Simulation summary

Tl2SnPbS3 (space group Cm) | DFT (r2SCAN) | formation energy -0.52 eV/atom
monoclinic SrZnPtO4 (space group P2/m) | DD-RSH-CAM | theoretical VBM–CBM gap 4.77 eV
Mg$_{3}$ZnO$_{4}$ (magnesium zinc oxide) (space group Pmm2), at 4 GPa | PET-OMat-S (machine-learned potential) | orientation-averaged phonon thermal conductivity at 300 K 26.10 W/(m·K) | isotropic average of the lattice thermal conductivity tensor at 300 K in the absence of isotopic disorder 27.09 W/(m·K)
Ta-Ni compound TaNi$_{2}$ (space group Fd$\bar{3}$m) | DFT (LDA) | DOS within ~0.4 eV of E$_{F}$ 1.247 states/eV per atom
MgCd$_{2}$WO$_{6}$ (magnesium cadmium tungsten oxide) (space group R3) | DD-RSH-CAM | theoretical smallest valence-to-conduction band gap at the same k-point 5.090 eV
L12 PdNi$_{3}$ (space group Pm$\bar{3}$m) | DFT (LDA) | atomic volume 11.2 A^3/atom
MgCd3STe3 (space group Amm2), on the lattice of MgZn3STe3 | PET-OMat-S (machine-learned potential) (remark: without LO-TO splitting) | highest Γ-point phonon frequency 330 cm-1
CaMn2P2 (space group P-3m1) | HSEsol (remark: doubtful: it relaxed to a cell whose proportions differ from the given one's by over 8%) | DOS within ~0.2 eV of E$_{F}$ 0.059 states/eV per atom | spin polarization ratio near the Fermi energy -38.42 % | largest on-site spin moment 4.482 Bohr magnetons
Cu$_{2}$MgSiS$_{2}$Se$_{2}$ (space group C2) | DFT-PBEsol | atomic volume 19.8 A^3/atom
W-Ru-Ni compound WRuNi$_{2}$ (space group I$\bar{4}$m2) | DFT-PBEsol | elastic tensor component C$_{13}$ 240.8 GPa | elastic tensor component C$_{33}$ 435.7 GPa | elastic tensor component C$_{44}$ 149.5 GPa | polarization-averaged intraband plasma energy 4.376 eV | basal-plane Drude plasma energy ħω_p 4.135 eV | unscreened plasma frequency along c 4.822 eV
B$_{7}$AlN$_{4}$P$_{4}$ (space group P3m1) | r²SCAN-L | atomic volume 9.5 A^3/atom
ScMgPd6 (space group P4/mmm) | hybrid DFT (HSE06) (remark: doubtful: it includes the strain energy of another functional's geometry) | formation energy -0.81 eV/atom
Zn$_{2}$GeSiP$_{4}$ (space group I$\bar{4}$) | DFT (r2SCAN) | lowest optical-branch frequency at the BZ center (negative for an imaginary mode) 105.5 cm-1 | orientation-averaged phonon thermal conductivity at 300 K 30.44 W/(m·K) | lattice thermal conductivity perpendicular to the c axis at 300 K 29.76 W/(m·K) | lattice thermal conductivity in the c direction at 300 K 31.81 W/(m·K) | isotropic average of the lattice thermal conductivity tensor at 300 K in the absence of isotopic disorder 31.73 W/(m·K)
Hg$_{3}$MgSeTe$_{3}$ (space group R3m), constrained to the MgCd$_{3}$SeTe$_{3}$ lattice | HSEsol | theoretical VBM–CBM gap 0.33 eV
Sr-Ca-Cu compound SrCa$_{3}$Cu (space group Pm$\bar{3}$m), constrained to the SrCa$_{3}$Pt lattice | DFT-PBEsol | electron-phonon mass enhancement parameter λ 0.125 | electron mean free path λ (300 K) 16.17 nm
Ga$_{2}$NSb (space group Pmc2$_{1}$), at 8 GPa | DFT (LDA) | atomic volume 17.0 A^3/atom
HfZrS$_{4}$ (hafnium zirconium sulfide) (space group P2/m), ε_[010] = -1%, uniaxial | r²SCAN+D3(BJ) | strain energy 1.009 meV per atom | tension-positive uniaxial stress -1.431 GPa
Ir-Cu compound IrCu$_{3}$ (space group I4/mmm) | DFT (LDA) (remark: doubtful: it includes the strain energy of another functional's geometry) | formation energy 0.19 eV/atom
SrCP$_{2}$ (space group R$\bar{3}$m) | PET-OMAD-S (machine-learned potential) | atomic volume 29.8 A^3/atom
Cd3ZnSe2Te2 (space group Amm2) | HISS | atomic volume 30.0 A^3/atom
Hf3TiIr4 (space group Imm2), -1% biaxial strain in the (100) plane | mBEEF | atomic volume 16.0 A^3/atom
Al-Tl-Bi compound AlTlBi$_{2}$ (space group I$\bar{4}$2d) | DFT (LDA) | lowest optical-branch frequency at the BZ center (negative for an imaginary mode) 18.58 cm-1
AlGa$_{2}$BAs$_{4}$ (space group I$\bar{4}$2m) | DFT (r2SCAN) | electron effective mass 0.33 mₑ
vacancy-ordered double perovskite Cs2PbCl6 (space group Fm-3m), on the lattice of Cs2GeCl6 | hybrid DFT (HSE06) | theoretical smallest valence-to-conduction band gap at the same k-point 2.733 eV